Simulation summary

[rev-vdW-DF2] N(CH3)2 transfer from adsorbed Al(N(CH3)2)Br to the Al/Sc-terminated Al3Sc(111) surface leaving adsorbed AlBr (remark: this method puts whole depositions too far uphill): reaction energy at infinite separation of the adsorbed species = 0.36 eV
[HSE06 on r2SCAN geometries] a-InGaZnO (In:Ga:Zn = 3:2:1), In atom (neighbours O at 2.02, 2.06, 2.15 and 2.17 Å; H at 2.40 Å; nearest metal In at 3.20 Å; 2.4 Å from the defect) at an O vacancy holding one H (charge 0; as H on metal; the missing O was bonded to 2 In, 1 Ga and 1 Zn; nearest metals Ga at 1.9 Å, In at 2.4 Å, Zn at 2.5 Å, In at 2.6 Å and In at 3.6 Å) (remark: a learned potential made the glass; it may ionize in a larger cell; this form is never the stable one in HSE06): atomic s spin population ρs in the PAW sphere = 0.002 electrons, α minus β p-electron population in the atom's PAW sphere = 0.004 electrons, spin-up minus spin-down d occupation in the atom's PAW sphere = 0.003 electrons
[PBE0-D3(BJ)//ωB97X-D3(BJ)] SiCl2⁺ + SiCl3 + 2e⁻ channel in electron ionization of gas-phase Si(SiCl3)Cl2 (remark: not checked against measurements): reaction threshold energy from thermochemistry at 0 K = 11.15 eV
[optB88-vdW//r2SCAN+rVV10] amorphous Al2O3 with 7.2 OH per nm², reaction C2H5S* + H2 → EtSH + H* at a full inhibitor layer of ethanethiol (bound by EtSH + OH* → C2H5S* + H2O; 4.5 per nm²), 1.11 nm² cell (remark: r2SCAN+rVV10 missed its lab check on layers' densities and losses; an approximate top, which may be no true saddle; one patch of a glass that a learned potential made; the slab has a lower form): energy barrier with respect to the adsorbed state = 1.56 eV, transition-state energy referenced to the reactants at infinite separation = 1.48 eV
[HSE06 + Boltzmann transport with a constant mean free path] Cu9LaMg2 [P63/mmc, #194], r2SCAN structure (remark: not checked against measurements): three-axis average of the transverse orbital MR at a field-mean free path product of 100 T nm = 11 %, three-axis average of the transverse orbital MR at a field-mean free path product of 1000 T nm = 210 %, ordinary (orbital) longitudinal magnetoresistance averaged over three axes at a field–mean-free-path product of 100 T nm = 3.7 %, ordinary (orbital) longitudinal magnetoresistance averaged over three axes at a field–mean-free-path product of 1000 T nm = 39 %
[scalar-relativistic r2SCAN] an isolated pair of neutral Cu and W atoms, lowest electronic state found, relative to the separate atoms (remark: not checked against measurements): interaction energy at a separation of 0.35 Å = 7595.8 eV, interaction energy at a separation of 0.4 Å = 5113.7 eV, interaction energy at a separation of 0.45 Å = 3568.0 eV, interaction energy at a separation of 0.5 Å = 2557.7 eV, interaction energy at a separation of 0.6 Å = 1363.7 eV, interaction energy at a separation of 0.7 Å = 737.0 eV
[r2SCAN] a-InGaZnO4 cooled at a rate of 270 × 10¹² K/s, Zn atom (bonded to 5 O; to 4 O without the defect; 2.99 Å from the defect) at an O vacancy holding one H (charge +1; as H on metal; the missing O was bonded to 1 In and 2 Zn; nearest metals Zn at 1.8 Å, In at 2.2 Å, Zn at 2.3 Å, In at 2.8 Å and Ga at 3.1 Å) (remark: not checked against measurements; a learned potential made the glass; includes a lasting rearrangement of the glass; without the cell's charged background, about 0.2 eV higher per unit of positive charge; with the core hole its sign may differ): Zn 1s XPS binding energy shift (initial-state approximation) referenced to the mean of all Zn sites in the defect-free film = -0.25 eV, change in the atom's initial-state Zn 1s binding energy on introducing the defect = 0.03 eV
[r2SCAN] one additional In atom in a low-density amorphous SiO2 network, charge +1, mean over cells (remark: not checked against measurements; the glass is a bond-switching model): Em for migration 10 Å away from the lowest-energy site = 0.33 eV
[rev-vdW-DF2] bond scission of adsorbed SiBr2CH3 that gives CH3* and SiBr2* on Si-terminated MoSi2(112) with the tetragonal crystal structure: C-Si separation at the saddle point for the dissociating bond = 2.17 Å, transition-state imaginary-mode wavenumber with immobile slab atoms, sign dropped = 279 cm^-1, transition-state net Bader charge of the adsorbate = -0.36 e, ΔE_ZPE‡ for the forward reaction = -0.06 eV
[ωB97M-V/SMD//B3LYP-D4] fourth transition state in the aqueous cleavage of the Si-N bond of Si(NH2)3-NHSiH3 (a cluster model of silicon nitride) by water (helped by NH4⁺), 3 further explicit waters, etchant at 1 mol/L, associative path; at this point: H transfer: WBI(Si–N_leaving) = 0.56, IAO partial charge of the central Si = 1.71 e, partial charge on the leaving nitrogen from intrinsic atomic orbital analysis = -1.05 e
[rev-vdW-DF2] the reaction AlBr2* → AlBr* + Br* on Al-terminated γ-TiAl(110) (remark: this method puts whole depositions too far uphill): reaction energy at infinite separation of the adsorbed species = 0.22 eV
[optB88-vdW//rev-vdW-DF2] decomposition of *CCCCC to *CCCC and *C over CsCl-type RuSi(110) with mixed Ru/Si termination (remark: the same calculation in rev-vdW-DF2 missed its lab check): intrinsic activation energy of the surface step, from the adsorbed reactant = 1.82 eV
[binary-encounter-Bethe (BEB) theory on Hartree-Fock orbitals with an ωB97M-V threshold] gaseous Ga(NH2), name: amidogallium (remark: not checked against measurements): maximum total ionisation cross section by electron impact = 5.89 Å², E(σ_max) for electron-impact ionization = 71 eV
[r2SCAN+rVV10] bare W(110) surface, reaction SiH(NMe2)3 → Si(NMe2)3* + H* (SiH(NMe2)3 = tris(dimethylamino)silane) at a full inhibitor layer of (dimethylamino)trimethylsilane (bound by SiMe3(NMe2) → SiC5H14N* + ½ H2; 2.0 per nm²), 1.48 nm² cell (remark: not checked against measurements; from a constrained structure, not a true saddle): transition-state energy referenced to the reactants at infinite separation = 0.99 eV, energy barrier with respect to the adsorbed state = 1.61 eV
[r2SCAN-D4/SMD//B3LYP-D4 with 12 explicit outer waters] aqueous-phase reaction C2H3N3 = C2H2N3⁻ + H⁺, ligand, in any protonation state: 1,2,3-triazole (remark: the method's mean absolute error on like measurements is 2.0 log units): pKa (25 °C) = 7.2
[HSE06+D3(BJ)//r2SCAN+rVV10] a 6-atom W cluster on α-cristobalite SiO2(101) with 4.9 F per nm², lowest form found, unreacted with the surface (remark: the same calculation in r2SCAN+rVV10 missed its lab check; a much lower form may have been missed; rests on an intact structure that is metastable against reacting with the surface): energy to split into supported clusters of 4 and 2 atoms = 8.22 eV
[HSE06-D3(BJ)//r2SCAN+rVV10] Si(110) with a single fluorine atom chemisorbed on each first-layer silicon atom, etch step (*Si)SiF3 → *SiF + SiF2(g) (SiF2 leaving; once the site has reacted with 2 F2), 1.25 nm² cell (remark: not checked against measurements; may include the relief of strain in an etched pit): reaction energy (to the adsorbed products, before desorption) = 0.93 eV
[transition-state theory on r2SCAN+rVV10] bare Ru(0001), reaction [C5H7O2]* + Ru(dmbd)(CO)3 → [C5H7O2]Ru(dmbd)(CO)2* + CO (Ru(dmbd)(CO)3 = tricarbonyl(2,3-dimethylbutadiene)ruthenium) at a full inhibitor layer of acetylacetone (enol) (bound by Hacac → C5H7O2* + ½ H2; 2.5 per nm²), less one molecule per cell,, 1.57 nm² cell, gas at 10 Pa (remark: not checked against measurements; a spectator ligand has slipped on or left its metal; from a constrained structure, not a true saddle; other bonds change too; the product can fall back, so it assumes a further step that takes 1 s; the products lie above the transition state; the top may be a constrained point on the way into the layer; with estimated vibrations): log10 of the net rate per site in s⁻¹ at 150 °C, for this reaction in the absence of competing ones = 2.4, log10 of the net rate per site in s⁻¹ at 250 °C, for this reaction in the absence of competing ones = 0.7, log10 of the net rate per site in s⁻¹ at 350 °C, for this reaction in the absence of competing ones = -1.8
[r2SCAN+rVV10] antipolar orthorhombic (Pbca) HfO2 with Ce on 12.5% of the cation sites, stress-free, one quasi-random Hf28Ce4O64 cell: volume/cation = 33.90 Å^3
[harmonic transition-state theory on r2SCAN+rVV10//rev-vdW-DF2] the reaction CHOH* → CH* + OH* on Co/Si-terminated CoSi2(110) (remark: the same calculation in rev-vdW-DF2 missed its lab check on barriers): log10(k1/s⁻¹), forward step, T = 200 °C = 6.8, log10(k1/s⁻¹), forward step, T = 300 °C = 7.8, log10(k1/s⁻¹), forward step, T = 400 °C = 8.5, lg(k_rev/s⁻¹) at 300 °C, site-normalised, unit coverages = -6.2
[harmonic transition-state theory on optB88-vdW//rev-vdW-DF2] splitting of CH3CH(C)OH* into co-products CH3CHC* and OH* on the (0001) face of cobalt (remark: the same calculation in rev-vdW-DF2 missed its lab check on barriers): log10(k1/s⁻¹), forward step, T = 200 °C = 7.3, log10(k1/s⁻¹), forward step, T = 300 °C = 8.4, log10(k1/s⁻¹), forward step, T = 400 °C = 9.1, lg(k_rev/s⁻¹) at 300 °C, site-normalised, unit coverages = 1.6
[LAK on r2SCAN geometries] amorphous GaZnO_x (Ga/Zn = 5/1), O atom (bonded to 3 Ga at 1.82 to 1.94 Å), defect-free, quenched sample 2 (remark: such values missed their lab check; a learned potential made the glass): ¹⁷O quadrupolar coupling constant C_Q = 4.39 MHz
[r2SCAN + Boltzmann transport with a constant mean free path] LuPtSn [P-62m, #189], r2SCAN structure (remark: this method missed its lab check; so anisotropic that a polycrystal's value can lie far from the mean): ordinary Hall coefficient R0 at 295 K in a weak field parallel to a (negative for electron-like carriers) = 3.48 ×10⁻¹⁰ m³/C, low-field ordinary Hall coefficient RH at 295 K for B ∥ c = 28.1 ×10⁻¹⁰ m³/C, directionally averaged low-field Hall coefficient R0 at T = 295 K = 11.7 ×10⁻¹⁰ m³/C
[HISS] normal Hf-O bond near the interface of a-HfO2 on a-InGaZn4O7, 0.9 Å into the amorphous HfO2 from interface 1, total charge 0, reaction: Hf-O + H2 → Hf-H + H-O (remark: one path at one site in one model; an end point may not be fully relaxed; the path dips below its start; not checked against measurements): EIS − E(site⁰) − E(H2, gas) = 1.65 eV